Computed values

With HSE06+D3(BJ), we obtain for an O dangling bond (backed by two Hf) with added H near the interface of amorphous HfO2 on monolayer WS2 (1.2 Å into the amorphous HfO2 from interface 1) (remark: one site in one model; a lower structure may be missing; not checked against measurements) a passivation reaction energy (negative if exothermic) exchanging atoms with H2 molecules (Fermi level at mid-gap of monolayer WS2) of -1.84 eV. With PBE0-D3(BJ)//ωB97X-D3(BJ), we obtain for the formation of the TaCl3(OH)⁺/Cl⁻ ion pair in electron collisions with free TaCl4(OH) molecules (remark: not checked against measurements) a thermodynamic threshold (T = 0 K) of 7.00 eV.